Simulation summary

When europium aluminum hydride (Eu₂AlH₇) in C2/c is calculated with r2SCAN meta-GGA, the electron density of states mass is 1.7 m_e, the effective density of conduction states at 300 K is 5.5e+19 per cm³, the distance to the next conduction band of its spin is 0.18 eV, the distance to the conduction bottom of the other spin is 0.51 eV, the hole mass is 15 m_e and the hole density of states mass is 9.8 m_e.

We ran r2SCAN meta-GGA on Hf4Fe2AsP in Pm and found that its energy of formation is -0.69 eV per atom.

When CsC₂N₂I₃ in Pmmn is calculated with r2SCAN+rVV10, the gap slope with pressure is 13.5 meV/GPa, the calculated gap slope with log volume is -0.14 eV, the calculated least direct gap slope with log volume is -0.88 eV and the hydrostatic bulk modulus is 10.4 GPa.

We ran r2SCAN+U+rVV10 on indium chromium bromide (In₂CrBr₈) in C2/m and found that its electron density of states mass is 9.8 m_e, its effective density of conduction states at 300 K is 7.7e+20 per cm³, its distance to the next conduction band of its spin is 0.01 eV, its hole mass is 8.7 m_e, its hole density of states mass is 6.5 m_e and its effective density of valence states at 300 K is 4.1e+20 per cm³.

We ran r2SCAN meta-GGA on molybdenum chromium aluminum boride (MoCrAl₂B₂) in Amm2 and found that its elastic constant (C11) is 424 GPa, its elastic constant (C12) is 131 GPa, its elastic constant (C13) is 134 GPa, its elastic constant (C22) is 371 GPa, its elastic constant (C23) is 146 GPa and its elastic constant (C33) is 317 GPa.

We ran r2SCAN meta-GGA on the Fe-Ir-Al compound FeIr₄Al₃ in P4/mmm and found that its nearest neighbours (Ir–Al) is 2.59 Å and its nearest neighbours (Fe–Ir) is 2.60 Å.

When yttrium silver tin sulfide (YAgSnS₃) in Pnma is calculated with r2SCAN meta-GGA, the electron density of states mass is 2.7 m_e, the effective density of conduction states at 300 K is 1.1e+20 per cm³, the distance to the next conduction band is 0.00 eV, the hole mass is 0.90 m_e, the hole density of states mass is 0.88 m_e and the effective density of valence states at 300 K is 2.1e+19 per cm³.

We ran r2SCAN meta-GGA on LaNi2Ir in R3m and found that its electrons per atom (filled shells, Ir 5d) is 8.0 and its band centre from the Fermi level (filled shells, Ir 5d) is -3.24 eV.

We ran r2SCAN meta-GGA on the Ta-Rh-Au-Zn compound TaRhAuZn in P4mm and found that its width of hyperbolic range is 0.00 eV and its mean interband ε2 from 800 to 2500 nm is 43.

When Cu₂TeSeS₂ in Cmc2₁ is calculated with r2SCAN meta-GGA, the mean Bader basin volume (Cu) is 14.2 Å³, the mean Bader basin volume (Te) is 28.2 Å³, the mean Bader basin volume (Se) is 28.9 Å³ and the mean Bader basin volume (S) is 23.6 Å³.

We ran r2SCAN meta-GGA on Rh2NbIn in P4/mmm and found that its states at the Fermi level per eV per atom of its element (Rh 4d) is 0.45, its states at the Fermi level per eV per atom of its element (Nb 4d) is 1.11, its states at the Fermi level per eV per atom of its element (In 5s) is 0.025 and its states at the Fermi level per eV per atom of its element (In 5p) is 0.12.

We ran r2SCAN meta-GGA on Au3In2Ga in C2/c and found that its permittivity at 633 nm (ε1) is -30 and its permittivity at 633 nm (ε2) is 20.

We ran r2SCAN meta-GGA on the Mo-Ni-Pt compound MoNiPt₂ in Pmmm and found that its reflectance (450 nm) is 70 %, its reflectance (550 nm) is 69 %, its reflectance (633 nm) is 66 % and its reflectance (650 nm) is 66 %.

We ran r2SCAN meta-GGA on the Eu-Th-Pd compound EuThPd₂ in P2₁/m and found that its mean Bader basin volume (Eu) is 21.9 Å³, its mean Bader basin volume (Th) is 23.9 Å³ and its mean Bader basin volume (Pd) is 27.2 Å³.

When Ga₂Fr₂Sb₂O₇ in P3̄m1 is calculated with r2SCAN meta-GGA, the electrons per atom (filled shells, Ga 4s) is 0.5, the band centre from the valence band top (filled shells, Ga 4s) is -5.45 eV, the electrons per atom (filled shells, Ga 4p) is 0.8, the band centre from the valence band top (filled shells, Ga 4p) is -3.12 eV, the electrons per atom (filled shells, Sb 5s) is 1.4 and the band centre from the valence band top (filled shells, Sb 5s) is -5.60 eV.

When RbCsGeS₃ in C2/m is calculated with HSE06 hybrid DFT, the calculated least direct gap is 3.54 eV and the calculated band gap with spin-orbit coupling is 3.44 eV.